DFT results

Task: estimate the transition-state theory on r2SCAN+rVV10 result for the reaction SiH2Cl2(g) → SiH2Cl* + Cl* (dissociative adsorption) at the two atoms of one dimer (bare Si and bare Si) on otherwise H-covered Si0.5Ge0.5(001)-2×1, strained to the lattice of Si (−2.0%) (2.36 nm² cell) (remark: this method missed its lab check on barriers; one random arrangement of the alloy).
Answer: log10 of the rate constant in s⁻¹ from the adsorbed state at 800 °C 11.4 and log10 of the rate constant in s⁻¹ from the adsorbed state at 1000 °C 11.5

Task: estimate the transition-state theory on HSE06-D3(BJ)//r2SCAN+rVV10 result for the reaction H* + H* → H2(g) (recombinative desorption) at the two atoms of one dimer (Si-H and Si-H) on hydrogen-terminated Si(001)-2×1 surface, in-plane strain −1.5% (positive = tensile) (surface supercell of 2.29 nm²) (remark: r2SCAN+rVV10 missed its lab check on barriers).
Answer: log10 of the rate constant in s⁻¹ at 400 °C -6.0, log10 of the rate constant in s⁻¹ at 600 °C -1.5, log10 of the rate constant in s⁻¹ at 800 °C 1.3 and log10 of the rate constant in s⁻¹ at 1000 °C 3.2

Task: estimate the transition-state theory on r2SCAN+rVV10 result for the reaction O-H* + SiH(NMe2)3 → O-SiH(NMe2)2* + HNMe2 (first ligand exchange) on hydroxylated monoclinic ZrO₂(1̄11) with 4.5 bridging OH/nm² (surface supercell of 1.33 nm²) (remark: this method missed its lab check on barriers; a more strongly bound state lies off this path).
Answer: log10 of the rate constant in s⁻¹ from the adsorbed state at 100 °C 4.5, log10 of the rate constant in s⁻¹ from the adsorbed state at 200 °C 6.2, log10 of the rate constant in s⁻¹ from the adsorbed state at 300 °C 7.3 and log10 of the rate constant in s⁻¹ from the adsorbed state at 400 °C 8.0

Q: What does transition-state theory on HSE06-D3(BJ)//r2SCAN+rVV10 with a CCSD(T) cluster correction give for the reaction C2H5* → H* + C2H4(g) (β-hydride elimination; the group's β H atom goes to the Si atom that bore the alkyl) at two bonded surface atoms (Si-C2H5 and C-H) on otherwise hydrogen-covered 4H-SiC(112̄0) (surface supercell of 1.07 nm²) (remark: not checked against measurements)?
A: The log10 of the rate constant in s⁻¹ at 1100 °C is -3.6, the log10 of the rate constant in s⁻¹ at 1350 °C is -0.9 and the log10 of the rate constant in s⁻¹ at 1600 °C is 1.1.

Q: What does transition-state theory on HSE06-D3(BJ)//r2SCAN+rVV10 give for the reaction AsH3(g) → AsH2* + H* (dissociative adsorption) at the two atoms of one dimer (bare Si and bare Si) on clean Si(001)-(2×1) with one subsurface Sn atom just below the reaction site (surface supercell of 2.36 nm²) (remark: r2SCAN+rVV10 missed its lab check on barriers; the adsorbed state is at another site)?
A: The log10 of the rate constant in s⁻¹ from the adsorbed state at 400 °C is 7.6, the log10 of the rate constant in s⁻¹ from the adsorbed state at 600 °C is 8.7, the log10 of the rate constant in s⁻¹ from the adsorbed state at 800 °C is 9.4 and the log10 of the rate constant in s⁻¹ from the adsorbed state at 1000 °C is 9.9.

Q: What does transition-state theory on r2SCAN+rVV10 give for the reaction O-H* + AlMe3 → O-AlMe2* + CH4 (first ligand exchange) on hydroxylated monoclinic HfO₂(1̄11) with 2.3 terminal and 2.3 bridging OH/nm² (surface supercell of 1.31 nm²) (remark: this method missed its lab check on barriers)?
A: The log10 of the rate constant in s⁻¹ from the adsorbed state at 100 °C is 6.9, the log10 of the rate constant in s⁻¹ from the adsorbed state at 200 °C is 8.3, the log10 of the rate constant in s⁻¹ from the adsorbed state at 300 °C is 9.2 and the log10 of the rate constant in s⁻¹ from the adsorbed state at 400 °C is 9.8.

Q: What does transition-state theory on ωB97M-V//r2SCAN+rVV10 give for the reaction O-HfCl3* + HCOOH → O-HfCl2(O2CH)* + HCl (co-reactant's ligand exchange; following O-H* + HfCl4 → O-HfCl3* + HCl; the grafted Hf is bonded to one O and one OH of the surface) on SiO₂(101) surface (α-cristobalite) bearing 4.9 OH/nm² as single silanols (surface supercell of 1.63 nm²) (remark: r2SCAN+rVV10 missed its lab check on barriers; the products lie above the transition state; the saddle may be that of another motion)?
A: The log10 of the rate constant in s⁻¹ from the adsorbed state at 400 °C is 5.9.

Task: estimate the transition-state theory on HSE06-D3(BJ)//r2SCAN+rVV10 result for the reaction N-AlMe2* + NH3 → N-AlMe(NH2)* + CH4 (co-reactant's ligand exchange; following N-H* + AlMe3 → N-AlMe2* + CH4; the grafted Al is bonded to one N and two NH2 of the surface) on β-Si₃N₄(0001) terminated with 6.0 NH₂ and 6.0 NH groups per nm² (surface supercell of 1.50 nm²) (remark: r2SCAN+rVV10 missed its lab check on barriers).
Answer: log10 of the rate constant in s⁻¹ from the adsorbed state at 300 °C -2.0 and log10 of the rate constant in s⁻¹ from the adsorbed state at 400 °C 0.1